Q: What does r2SCAN give for an O atom (neighbours Ga at 1.93 Å (which has 4 O), Ga at 1.93 Å (4 O), Zn at 1.99 Å (4 O), Zn at 2.16 Å (4 O); 1.76 Å from the defect) at an O vacancy (charge +2; the missing O was bonded to 1 In, 1 Ga and 2 Zn; nearest metals Ga at 2.0 Å, Zn at 2.1 Å, Zn at 2.5 Å, In at 2.7 Å and Ga at 3.5 Å) in a-In–Ga–Zn–O with cation ratio In:Ga:Zn = 1:3:2 (remark: such values missed their lab check; a learned potential made the glass; includes a lasting rearrangement of the glass)?
A: The electric quadrupole coupling constant C_Q of the O-17 nucleus is -3.61 MHz and the electric field gradient asymmetry parameter is 0.82.

Task: estimate the ωB97M-V/SMD//B3LYP-D4 result for Si–H bond scission by HF(aq) in the SiH(SiH3)2–H cluster model of Si (no further explicit waters, etchant at 1 mol/L, direct path with no adduct) (remark: this method missed its lab check).
Answer: ΔG‡ at 25 °C (maximum rise in G from the reactants or any prior minimum) 169.2 kJ mol⁻¹, log₁₀(k_TST/s⁻¹) per bond (25 °C, [etchant] = 1 M) -16.9 and log k2 (Eyring, per bond, k2 in M⁻¹ s⁻¹, 25 °C, infinite dilution) -16.9

Task: estimate the r2SCAN result for the F_S–Se_S pair in 2H-molybdenum disulfide (2H polytype, at the measured lattice, charge +1).
Answer: Mo Bader charge (one atom, 1.7 Å from the defect center) 1.27 e, q_Bader(S) averaged over 2 atoms 2.7 Å from the defect center -0.62 e, Bader charge on a single Mo atom at 2.8 Å from the defect centre, the lower of 2 distinct values there 1.21 e, Bader charge on a single Mo atom at 2.8 Å from the defect centre, the higher of 2 distinct values there 1.31 e, q_Bader(S) averaged over 2 atoms 3.4 Å from the defect center -0.61 e and Bader charge on a single Mo atom at 3.6 Å from the defect centre, the lower of 2 distinct values there 1.22 e

Task: estimate the r²SCAN+rVV10//rev-vdW-DF2 result for the reaction MoCl* → Mo* + Cl* on Si-terminated Mo3Si(110) precovered with 5.9 Si per nm² (1.35 nm² cell) (remark: the same calculation in rev-vdW-DF2 missed its lab check on clean surfaces' barriers; the surface itself rearranges; the products may have a lower form, or attract; the top lies below the separated reactants or products).
Answer: reverse barrier height, Eb,rev, from products at infinite separation on the surface -0.22 eV

Task: estimate the HSE06 on r²SCAN geometries result for a hydroxyl's H at interstitial H (charge -1; with two electrons trapped on metals) in amorphous ternary oxide containing gallium and zinc in a mole ratio of 5 to 1 (remark: such values missed their lab check, which had only other elements; a learned potential made the glass; some sites may ionize in a larger cell; some sites aren't minima in HSE06; most sites include a lasting rearrangement of the glass).
Answer: magnitude of the ²H NQCC C_Q, 36-site average 0.248 MHz, min abs(C_Q) for ²H over 36 sites 0.099 MHz, highest absolute value of C_Q(²H) across 36 sites 0.312 MHz, SD (1σ) of abs(C_Q) for ²H over 36 sites 0.055 MHz, mean abs(C_Q) of ²H over 20 sites where the attached O is coordinated by 2 Ga 0.253 MHz and ²H C_Q magnitude (mean of the 6 sites on O bonded to 2 Ga and 1 Zn) 0.211 MHz

Task: estimate the r2SCAN result for a self-supporting film (orientation (100), thickness 0.23 nm) of zirconium nitride (space group Fm-3m) (1 atomic layer, 300 K, current along [001]) (remark: not checked against measurements; magnetic here, unlike the bulk, perhaps spuriously; functionals differ widely on its moments; another spin state competes).
Answer: G_ball/W 2.00 G₀/nm, ballistic conductance per unit area 0.676 ×10¹⁵ S/m², specific ballistic conductance (G/A) divided by its bulk value 0.644, conductivity relative to bulk at the same constant relaxation time 0.389 and majority-spin fraction of the ballistic conductance 77 %

Task: estimate the r²SCAN+rVV10 result for monoclinic (P21/c) Hf0.5Zr0.5O2 with Mg on 3.12% of the cation sites, compensating vacancies on 1.56% of the O sites and uncompensated vacancies on 1.56% of the O sites (stress-free, one quasi-random Zr16Hf15MgO62 cell).
Answer: mean BEC of Mg 2.35 e, mean BEC of Hf 5.15 e, mean BEC of Zr 5.12 e and mean BEC of O -2.60 e

Task: estimate the RPBE//rev-vdW-DF2 result for Ni(tmeda)Cl2 adsorbed on Al/Ni-terminated NiAl(110) precovered with 3.0 CH3CH(CH2)CH3 per nm² (1.64 nm² cell, tmeda: tetramethylethylenediamine) (remark: the same calculation in rev-vdW-DF2 missed its lab check on clean surfaces; may be bound too weakly, as this method favours another spin).
Answer: E_ads (negative if bound) 0.80 eV and coverage-induced change in adsorption energy from the clean surface (positive if weaker) 0.88 eV

Q: What does transition-state theory on rev-vdW-DF2//r²SCAN+rVV10 give for the reaction O-Sc(C5H5)2* + O3 → O-Sc(C5H5)(C5H5O3)* (oxidant's insertion; following O-H* + ScCp3 → O-Sc(C5H5)2* + CpH; the grafted Sc is bonded to one O and one OH of the surface) on alpha-cristobalite SiO2 (101) surface, single silanol coverage 4.9 /nm² (1.63 nm² cell) (remark: not checked against measurements; one determinant describes ozone poorly)?
A: The log10 of the rate constant in s⁻¹ from the adsorbed state at 400 °C is 10.2.

Task: estimate the r²SCAN+rVV10//rev-vdW-DF2 result for the transfer of one hydrogen atom from SiH2I2* to the surface, leaving SiHI2*, on Co/Si-terminated CoSi(100) at an initial coverage of 20.5 Co* per nm² (1.17 nm² cell) (remark: not checked against measurements; the energy of spin polarization is rev-vdW-DF2's; an adsorbed state may be short-lived; it may split as it lands; the slab's lower magnetic state isn't used).
Answer: reaction energy at infinite separation of the adsorbed species -2.00 eV

Q: What does r²SCAN-D4//ωB97X-D3(BJ) give for the ligand redistribution SiCl3CH3(g) + Al(CH3)3(g) → SiCl2(CH3)2(g) + Al(CH3)2Cl(g) (remark: not checked against measurements)?
A: The 298 K reaction enthalpy is -89.9 kJ mol⁻¹.

Q: What does r²SCAN on r²SCAN+rVV10 geometries give for a Cl atom (bonded to Si; accepting an H bond from O) of intact adsorbed SiHCl3 on hydroxylated w-ZnO(0001) with a bridging OH coverage of 5.6 nm⁻² (coverage 0.92 per nm²) (remark: the slab has an unscreened polarization field; at best metastable, as a reacted form is lower; a bond of the surface opens)?
A: The Bader charge on Cl in the ground state is -0.74 e, the q_Bader(Cl) with the core hole (hole charge included) is 0.01 e and the number of electrons gained by the adsorbate on core-hole formation from Bader analysis, which overestimates the charge transfer is 0.16.

Q: What does PBEsol give for the step running along the [001] direction on the (110) facet of tungsten disilicide (C11b structure, unreconstructed, one layer high, from the vicinal (320) surface with terraces 11.3 Å wide, mean over the Si atoms with 8 neighbours within 3.13 Å)?
A: The displacement Δz from the ideal bulk site along the outward normal of the vicinal surface is 0.02 Å and the mean bond strain with respect to the bulk crystal is 0.0 %.

Q: What does PBEsol on r²SCAN geometries give for an Hf atom dissolved interstitially in amorphous Ta40W35Si25 (relaxed from the largest voids, mean over sites) (remark: the same calculation in r2SCAN missed its lab check; a learned potential made the glass; some hops don't start from their lowest state; single hops understate the barrier to diffusion)?
A: The lowest single-hop migration barrier is 1.61 eV and the dissolution energy at the saddle point of the lowest-barrier hop, relative to bulk Hf is 3.15 eV.

Q: What does optB86b-vdW on r²SCAN geometries give for diffusion of interstitial Sn in ruthenium monosilicide (space group Pm-3m) (remark: not checked against measurements)?
A: The Em (3D) is 2.78 eV and the highest saddle-point energy along the Sn diffusion path relative to bulk Sn is 10.66 eV.

Task: estimate the HSE06 result for the Sc_Hf–V_O pair in monoclinic hafnium oxide (charge 0, spin 1/2, on the O site with 3 Hf at a mean 2.08 Å, about C1 symmetry, nucleus: O with 3 Hf at 2.05 to 2.11 Å, 2.11 Å from the atom with the most spin).
Answer: isotropic part of the ¹⁷O hyperfine tensor -5.22 MHz, electron–nuclear dipolar coupling constant T for ¹⁷O (A∥ = A_iso + 2T) -3.14 MHz, site spin magnetisation (Voronoi-cell integration) 0.049 electrons, s-orbital spin population in the atom's PAW sphere 0.001 electrons and Np↑ − Np↓ in the atom's PAW sphere 0.007 electrons

Q: What does HSE06 give for an O dangling bond (backed by one Ge) with Cl in place of the O near the interface of GeO2 on Ge(001) (5.0 Å into the amorphous GeO2 from interface 2) (remark: one site in one model; shallow levels aren't counted)?
A: The q for all EF within the Ge band gap is 0.00 e.

Q: What does optB88-vdW//rev-vdW-DF2 give for the reaction CHCCH(CH)O* → CHCHO* + CHC* on Rh(100) (remark: not checked against measurements)?
A: The reaction energy at infinite separation of the adsorbed species is -0.88 eV.

Task: estimate the r²SCAN on HSE06 geometries result for the Cd_Ga–Fe_Ga pair in wurtzite gallium nitride (charge 0, spin 2, about C1 symmetry, nucleus: Ga with 4 N at 1.93 to 1.97 Å, 3.19 Å from the atom with the most spin) (remark: the isotropic part lacks core polarization; in a test radical the isotropic part was over 25% off the all-electron value).
Answer: ⁶⁹Ga isotropic hyperfine coupling 14.0 MHz and anisotropic part (A∥ − a_iso)/2 of the ⁶⁹Ga hyperfine interaction 1.43 MHz

Q: What does r2SCAN give for an O atom (neighbours Ga at 1.77 Å (which has 4 O), Zn at 1.89 Å (3 O), Zn at 1.97 Å (4 O); 2.94 Å from the defect) at an O vacancy (charge +2; the missing O was bonded to 3 Ga; nearest metals Ga at 2.3 Å, Ga at 2.3 Å, Ga at 2.9 Å, Zn at 3.0 Å and Ga at 3.0 Å) in a-In–Ga–Zn–O with cation ratio In:Ga:Zn = 1:4:1 (remark: not checked against measurements; a learned potential made the glass; includes a lasting rearrangement of the glass; without the cell's charged background, about 0.2 eV higher per unit of positive charge; with the core hole its sign may differ)?
A: The initial-state ΔBE(O 1s) vs. the O mean in the defect-free film is 0.21 eV and the initial-state chemical shift of the O 1s XPS binding energy from the same atom's defect-free value is 0.61 eV.

Q: What does DD-PBE0 on HSE06 geometries give for the Sc_Si–C_i pair in 4H-silicon carbide (4H polytype, charge 0, spin 1/2, on the quasi-cubic site of Si, about Cs symmetry, nucleus: Si with 4 C at 1.83 to 1.95 Å, 4.6 Å from the atom with the most spin)?
A: The site spin magnetisation (Voronoi-cell integration) is 0.011 electrons.

Task: estimate the rev-vdW-DF2//r²SCAN+rVV10 result for a neutral Si atom on In's site in clean InAs(110) (1.57 nm² cell) (remark: r2SCAN+rVV10 missed its lab check; may include the trapping of the dopant's carrier).
Answer: segregation energy from the sixth atomic layer to the top atomic layer, negative if favourable -0.17 eV, E_seg(6→2), negative = favourable -0.14 eV, ΔE_seg from layer 6 to layer 3, negative when the atom prefers layer 3 -0.06 eV and ΔE(6→4), negative when favorable -0.03 eV

Q: What does ωB97X-D3(BJ) give for the TS of the ligand exchange SnCl4(g) + Ga(CH3)3(g) → Sn(CH3)Cl3(g) + Ga(CH3)2Cl(g) (singlet path)?
A: The magnitude of the imaginary vibrational frequency is 88 cm^-1 and the Σq_Hirshfeld (atoms of reactant 1) is 0.02 e.

Q: What does r2SCAN give for interstitial N near the interface of SiO2 on Si3N4 (1.2 Å into the amorphous SiO2 from interface 1, bonded to 1 N at charge +3, bonded to 3 Si at charge -3) (remark: one site in one model; includes a wider rearrangement of the stack; the defect moves or rebonds away from this site; not converged with the cell's size; its depth differs with its charge; the same calculation in HSE06 missed its lab check)?
A: The E(-1/-3) − EV, with EV of amorphous Si3N4 is 1.97 eV.

Q: What does PBE0-D3(BJ) on r²SCAN+rVV10 geometries give for the reaction Si-Si + H2 → Si-H + H-Si of one molecule with one Si-Si bond in a-SiOₓ (x = 1.75, Si40O70 model) (lowest found in a search over such bonds) (remark: barely checked against measurements; the glass is a bond-switching model; probably about 0.2 eV too low, to judge by coupled cluster on molecules)?
A: The relative TS energy ΔETS (w.r.t. the gas-phase reactant and guest-free glass) is 2.30 eV.

Task: estimate the DD-PBE0 on HSE06 geometries result for Cl on O's site next to interstitial H in monoclinic ZrO2 (space group P21/c) (charge +1, spin 1/2, on the O site with 3 Zr at a mean 2.09 Å, about C1 symmetry, nucleus: O with 4 Zr at 2.11 to 2.30 Å, 2.11 Å from the atom with the most spin) (remark: this charge is never the stable one).
Answer: isotropic part of the ¹⁷O hyperfine tensor 1.12 MHz, electron–nuclear dipolar coupling constant T for ¹⁷O (A∥ = A_iso + 2T) -7.65 MHz, CQ(¹⁷O) -0.53 MHz and site spin magnetisation (Voronoi-cell integration) 0.074 electrons

Q: What does r²SCAN on r²SCAN+rVV10 geometries give for a C atom (bonded to 3 F and C) of intact adsorbed CF3COOH on structurally distorted (100)-oriented cubic TaN with a bare surface (coverage 0.65 per nm²) (remark: the thin slab distorts; the surface is metastable, as it has a lower form)?
A: The Bader charge on C in the ground state is 1.76 e, the q_Bader(C) with the core hole (hole charge included) is 0.80 e and the number of electrons gained by the adsorbate on core-hole formation from Bader analysis, which overestimates the charge transfer is 0.50.

Q: What does ωB97X-D3(BJ) give for the reactant complex of the gas-phase abstraction Ru(CH2CHCHCH2)(PhEt) + O → Ru(cyclo[C(CHCH3)CHCHCHCHCH])(CH2CHCHCH2) + OH (triplet; PhEt: ethylbenzene)?
A: The S_rel (298 K, 1 bar, separated reactants as zero) is -94.6 J/(mol K), the ruthenium–oxygen interatomic distance for the additional bond joining the reactants is 1.72 Å, the Ru–O Mayer BO (additional inter-reactant bond) is 1.63, the Σq_Hirshfeld (atoms of reactant 1) is 0.41 e and the net spin population on the first reactant fragment is 1.50.

Q: What does r²SCAN with HSE06 band edges + a polaron self-interaction correction give for the point defect Bi_Mg in MgSe4Zn3 (space group P-43m) (an ordered alloy) (remark: such peaks were too low in GaN)?
A: The peak emission energy Eem for hole capture at charge 0 (if radiative) is 1.32 eV.

Q: What does HSE06 give for interstitial Ru in MgZnO2 (space group Pmc21) (an ordered alloy) (remark: a lower state may be missing; less sure for a partly filled d or f shell; the host's gap may be too narrow; this method missed its lab check)?
A: The (4+/3+) level relative to the valence band maximum is 0.35 eV, the (4+/3+) level's depth below the conduction band minimum is 3.52 eV, the (3+/2+) level relative to the valence band maximum is 1.11 eV, the (3+/2+) level's depth below the conduction band minimum is 2.76 eV, the (2+/0) level relative to the valence band maximum is 3.15 eV and the (2+/0) level's depth below the conduction band minimum is 0.72 eV.

Task: estimate the r²SCAN+rVV10 result for substitutional S on the O site near the interface of amorphous HfO2 on monolayer WS2 (1.3 Å into the amorphous HfO2 from interface 1, at a site bonded to 3 Hf) (remark: one site in one model; includes a wider rearrangement of the stack; the same calculation in HSE06 missed its lab check).
Answer: defect level (+2/0) above the valence band edge of monolayer WS2 0.36 eV

Task: estimate the HSE06 result for an added F atom (bonded to 1 Si at 1.63 Å; 0.4 Å into the Si0.75Ge0.25 from the Si0.75Ge0.25/SiO2 interface at the channel's upper face) at an O vacancy with added 2 F (charge 0; 0.2 Å into the Si0.75Ge0.25 from the Si0.75Ge0.25/SiO2 interface at the channel's upper face) in a stack of HfO2/SiO2 gate stack on Si0.75Ge0.25(001) biaxially strained to Si (remark: one small model of the interface; the alloy is an ordered stand-in).
Answer: net charge on F from ground-state IAO population analysis -0.55 e